Calculated properties

Calculations on a surface Si atom (bonded to 3 N, and to N of the adsorbate; 0.2 Å below the adsorbate-free surface's top heavy atom; Si-N 1.63 to 1.79 Å, Si-adsorbate N 1.85 Å) beside intact adsorbed Sn(NMe2)4 on bare β-Si3N4(0001) (coverage 0.67 per nm²) with r²SCAN on r²SCAN+rVV10 geometries (remark: the surface is metastable, as it has a lower form) yield a Bader charge of Si (ground state) of 3.04 e and a Bader charge of Si (with the core hole, counting its charge) of 2.94 e. Calculations on Si on Al's site next to interstitial H in rhombohedral LaAlO3 (space group R-3c) (charge 0, atom: Si with 6 O at 1.72 to 1.84 Å, part of the defect) with DFT (r2SCAN) yield a Bader charge of Si (ground state) of 3.22 e. With r²SCAN on r²SCAN+rVV10 geometries, we obtain for a Si atom (in a molecule with no bond to the surface; bonded to 3 O and C) of intact adsorbed Si(nPr)(OMe)3 on α-cristobalite SiO2 (101) with silanol number αOH = 4.9 nm⁻² (single silanols) (adsorbed at a surface density of 0.61 × 10¹⁴ per cm²) a Bader charge of Si (ground state) of 3.09 e, a Bader charge of Si (with the core hole, counting its charge) of 2.92 e and an adsorbate's gain of Bader electrons with the core hole (which overstates the charge transfer) of 0.07. With DFT (r2SCAN), we obtain for the complex formed by a magnesium atom occupying a silicon lattice site and a vacancy on the carbon sublattice in 4H-SiC (4H host, complex of charge 0 spanning the C site (4 Si atoms 1.88–1.90 Å away) and the Si site (4 C atoms 1.88–1.89 Å away)) (remark: the vacancy's electrons may be shared out unevenly) a Bader charge of Si (mean over 3 atoms 2.4 Å from the defect's centre) of 2.12 e, a Bader charge of C (one atom 2.5 Å from the defect's centre) of -2.74 e, a Bader charge of C (mean over 2 atoms 2.6 Å from the defect's centre) of -2.74 e, a Bader charge of C (one atom 2.9 Å from the defect's centre) of -2.71 e, a Bader charge of C (mean over 4 atoms 3.2 Å from the defect's centre) of -2.71 e and a Bader charge of Si (mean over 2 atoms 3.2 Å from the defect's centre) of 2.75 e. Calculations on a surface Si atom (bonded to H, Si and 2 Ge; 1.6 Å below the adsorbate-free surface's top heavy atom) beside reacted SiHCl3 (split into Cl3HOSi (with OH from the slab, with no bond to the surface) and H (on Si)) on (100) surface of Si0.5Ge0.5 with each dimer capped by OH at silicon and H at germanium, the groups alternating sides along the row (adsorbed at a surface density of 0.82 × 10¹⁴ per cm²) with r²SCAN on r²SCAN+rVV10 geometries (remark: one random arrangement of the alloy; other products may be lower) yield a Bader charge of Si (ground state) of 0.86 e and a Bader charge of Si (with the core hole, counting its charge) of -0.29 e. Calculations on a Si atom (bonded to 2 C and 2 Cl, and to N of the surface) of intact adsorbed SiMe2Cl2 on bare TiN(100) (coverage 0.86 per nm²) with r²SCAN on r²SCAN+rVV10 geometries (remark: partly dissociated, with a bond stretched by over 18%; at best metastable, as a reacted form is lower) yield a Bader charge of Si (ground state) of 2.77 e, a Bader charge of Si (with the core hole, counting its charge) of 1.92 e and an adsorbate's gain of Bader electrons with the core hole (which overstates the charge transfer) of 0.73. Calculations on a Si atom (bonded to F and 3 C) of intact adsorbed SiMe3F on hydroxylated monoclinic HfO2(-111), with 2.3 terminal OH and 2.3 bridging OH per nm² (coverage 0.76 per nm²) with r²SCAN on r²SCAN+rVV10 geometries (remark: at best metastable, as a reacted form is lower) yield a Bader charge of Si (ground state) of 2.89 e, a Bader charge of Si (with the core hole, counting its charge) of 2.13 e and an adsorbate's gain of Bader electrons with the core hole (which overstates the charge transfer) of 0.09. With r²SCAN on r²SCAN+rVV10 geometries, we obtain for a surface Si atom (bonded to 4 Ni and Si, and to N of the adsorbate; 0.1 Å above the adsorbate-free surface's top heavy atom; one of 2 alike) beside intact adsorbed ZrCp(NMe2)3 on bare Pnma-NiSi(010) (shortest cell edge along b) (adsorbed at a surface density of 0.44 × 10¹⁴ per cm²) (remark: the thin slab distorts; the surface is metastable, as it has a lower form; partly dissociated, with a bond stretched by over 18%) a Bader charge of Si (ground state) of 0.86 e and a Bader charge of Si (with the core hole, counting its charge) of 0.12 e. With r²SCAN on r²SCAN+rVV10 geometries, we obtain for a Si atom (bonded to N and 3 C) of intact adsorbed SiMe3(NMe2) on bare Pd(111) (coverage 0.95 per nm²) a Bader charge of Si (ground state) of 2.84 e, a Bader charge of Si (with the core hole, counting its charge) of 2.06 e and an adsorbate's gain of Bader electrons with the core hole (which overstates the charge transfer) of 0.41. Calculations on a Si atom (in C4H13N2Si; bonded to H and 2 N, and to O of the surface) of the adsorbed product of the step O-H* + SiH(NMe2)3 → O-SiH(NMe2)2* + HNMe2 on hydroxylated wurtzite ZnO(0001) with a bridging OH density of 5.6 × 10¹⁴ cm⁻² (adsorbed at a surface density of 0.92 × 10¹⁴ per cm²) with r²SCAN on r²SCAN+rVV10 geometries (remark: the slab has an unscreened polarization field; the product may have lower forms) yield a Bader charge of Si (ground state) of 3.00 e, a Bader charge of Si (with the core hole, counting its charge) of 2.82 e and an adsorbate's gain of Bader electrons with the core hole (which overstates the charge transfer) of 0.29. Calculations on a Si atom (in C4H11NSi; bonded to H and N, and to O and Ru of the surface) of reacted SiH3(NEt2) (split into C4H11NSi (on O and Ru) and 2 × H (on Ru)) on Ru(0001), with a quarter layer of O in hcp hollows (2×2) (coverage 0.99 per nm²) with r²SCAN on r²SCAN+rVV10 geometries (remark: other products may be lower) yield a Bader charge of Si (ground state) of 2.48 e, a Bader charge of Si (with the core hole, counting its charge) of 1.87 e and an adsorbate's gain of Bader electrons with the core hole (which overstates the charge transfer) of 1.18. With r²SCAN on r²SCAN+rVV10 geometries, we obtain for a Si atom (in C6H14NSi; bonded to N, and to 3 Pt of the surface) of reacted SiH3(NiPr2) (split into C6H14NSi (on Pt) and 3 × H (on Pt)) on bare Pt(111) (coverage 0.94 per nm²) (remark: other products may be lower) a Bader charge of Si (ground state) of 2.28 e, a Bader charge of Si (with the core hole, counting its charge) of 1.22 e and an adsorbate's gain of Bader electrons with the core hole (which overstates the charge transfer) of 1.88. With r²SCAN on r²SCAN+rVV10 geometries, we obtain for a Si atom (in a molecule with no bond to the surface; bonded to 3 H and N) of intact adsorbed SiH3(NiPr2) on non-crystalline Al2O3 carrying 7.2 OH per nm² of surface (adsorbed at a surface density of 0.90 × 10¹⁴ per cm²) (remark: one small patch, and a learned potential made the glass; the surface is metastable, as it has a lower form) a Bader charge of Si (ground state) of 2.71 e, a Bader charge of Si (with the core hole, counting its charge) of 2.05 e and an adsorbate's gain of Bader electrons with the core hole (which overstates the charge transfer) of 0.08. Calculations on a surface Si atom (bonded to 2 Si and 4 Ti, and to Si of the adsorbate; 0.1 Å above the adsorbate-free surface's top heavy atom; one of 2 alike) beside intact adsorbed SiH2 on pristine (001) facet of C54-type TiSi2 (adsorbed at a surface density of 0.64 × 10¹⁴ per cm²) with r²SCAN on r²SCAN+rVV10 geometries (remark: the thin slab distorts; the surface is metastable, as it has a lower form) yield a Bader charge of Si (ground state) of -0.42 e and a Bader charge of Si (with the core hole, counting its charge) of -1.31 e. Calculations on Si on N's site in VN (space group P-6m2) with DFT (r2SCAN) yield a Bader charge of Si of -0.23 e, a magnetic moment of Si of 0 μB, a relaxation volume of 11.2 Å³, a shortest Si-V distance of 2.19 Å and a shortest Si-N distance of 2.67 Å. With DFT (r2SCAN), we obtain for the complex formed by a germanium atom occupying an aluminum lattice site and a silicon atom occupying an aluminum lattice site in 2H-AlN (charge -2, atom: Si with 4 N at 1.65 to 1.81 Å, part of the defect) a Bader charge of Si (ground state) of 3.04 e. Calculations on a Si atom (bonded to N and 3 C) of intact adsorbed SiMe3(NMe2) on bare zinc-blende ZnS(110) (coverage 0.82 per nm²) with r²SCAN on r²SCAN+rVV10 geometries yield a Bader charge of Si (ground state) of 2.85 e, a Bader charge of Si (with the core hole, counting its charge) of 2.04 e and an adsorbate's gain of Bader electrons with the core hole (which overstates the charge transfer) of 0.11. With r²SCAN on r²SCAN+rVV10 geometries, we obtain for a surface Si atom (bonded to H and 2 Si; 0.1 Å above the adsorbate-free surface's top heavy atom) beside intact adsorbed NH2 on Si(100)-(2×1), with one H on each dimer atom (coverage 0.85 per nm²) (remark: at best metastable, as a reacted form is lower; a bond of the surface opens) a Bader charge of Si (ground state) of 0.47 e, a Bader charge of Si (with the core hole, counting its charge) of -0.47 e, a local spin moment of Si (ground state) of 0.26 μB and a local spin moment of Si (with the core hole) of 0.20 μB. Calculations on silicon interstitial migration in W (space group Pm-3n) with DFT (r2SCAN) yield a Bader charge of Si (in the lowest state) of 0.00 e, a magnetic moment of Si (in the lowest state) of 0 μB, a relaxation volume (in the lowest state) of 17.2 Å³ and a shortest Si-W distance (in the lowest state) of 2.19 Å. Calculations on a Si atom (in SiH2; bonded to 2 H, and to 2 O of the surface) of reacted SiH2Cl2 (split into SiH2 (on O) and 2 × Cl (on La)) on hydroxylated hexagonal La2O3(0001), with 10.0 OH per nm² (coverage 0.83 per nm²) with r²SCAN on r²SCAN+rVV10 geometries (remark: one of several forms of this termination; the surface is metastable, as it has a lower form; other products may be lower) yield a Bader charge of Si (ground state) of 2.91 e. Calculations on a Si atom (bonded to 4 H, and to 2 Cu of the surface) of intact adsorbed SiH4 on uncovered (100) face of copper (adsorbed at a surface density of 0.99 × 10¹⁴ per cm²) with r²SCAN on r²SCAN+rVV10 geometries (remark: at best metastable, as a reacted form is lower) yield a Bader charge of Si (ground state) of 2.18 e, a Bader charge of Si (with the core hole, counting its charge) of 0.99 e and an adsorbate's gain of Bader electrons with the core hole (which overstates the charge transfer) of 0.97. With DFT (r2SCAN), we obtain for a silicon atom occupying a phosphorus lattice site in Mo1 P1 (space group P-6m2) a Bader charge of Si of -0.10 e, a magnetic moment of Si of 0 μB, a relaxation volume of 1.1 Å³, a shortest Si-Mo distance of 2.48 Å and a shortest Si-P distance of 3.17 Å. Calculations on a Si atom (in C5H16NSi, which has no bond to the surface; bonded to 3 C and N) of reacted SiMe3(NMe2) (turned into C5H16NSi (with H from the slab, with no bond to the surface)) on GaN(0001) with 75% OH and 25% H2O on the top-layer Ga sites (adsorbed at a surface density of 0.95 × 10¹⁴ per cm²) with r²SCAN on r²SCAN+rVV10 geometries (remark: the slab has an unscreened polarization field; the surface is metastable, as it has a lower form; other products may be lower) yield a Bader charge of Si (ground state) of 2.84 e, a Bader charge of Si (with the core hole, counting its charge) of 1.98 e and an adsorbate's gain of Bader electrons with the core hole (which overstates the charge transfer) of 0.08. With DFT (r2SCAN), we obtain for the complex formed by an arsenic atom occupying a germanium lattice site and a silicon atom occupying a germanium lattice site in rutile GeO2 (charge +1, atom: Si with 6 O at 1.79 to 1.93 Å, part of the defect) a Bader charge of Si (ground state) of 3.25 e.